[PBE] AgIn (P4mm), started as P4mm: volume per atom = 21.7 Å³ per atom
[SevenNet-l3i5 (machine-learned potential)] InLiSe (P4/mmm) (remark: without LO-TO splitting): highest phonon wavenumber at q = 0 (without LO–TO splitting) = 252 1/cm
[r2SCAN] MgCd₂S₃ (P6₃mc), 1.5 GPa: lattice constant a = 4.084 Å, unit-cell edge length c = 19.88 Å, density = 3.993 g cm⁻³, ⟨dNN⟩ = 2.477 Å, minimum first-shell distance around S = 2.429 Å, maximum first-shell S–neighbour separation r_max = 2.532 Å
[SevenNet-0 (machine-learned potential)] Ge₁₁Si (P3m1) (remark: without LO-TO splitting): highest phonon wavenumber at q = 0 (without LO–TO splitting) = 310 1/cm
[HSE03] ZnInAlO₄ (Imma), uniaxial ε_[010] = -4.5%, ε⊥ = 0: calculated Eg = 3.93 eV
[PBEsol] MoPt2-type VNi₂, (100) biaxial strain, ε = -1.5%: calculated Eg = 0.00 eV
[PBEsol] MnFe₃ (Pm3̄m), (001) biaxial strain, ε = +1% (remark: doubtful; without LO-TO splitting): highest phonon wavenumber at q = 0 (without LO–TO splitting) = 203 1/cm
[r²SCAN+rVV10] ordered Sn₀.₅Ge₀.₅Se₀.₅Te₀.₅ (Pm), +5.4% shear, axes [100] and [010]: directionally averaged hole effective mass (harmonic mean) = 0.415 m₀, strain energy = 8.958 meV per atom, σ_shear = 1.888 GPa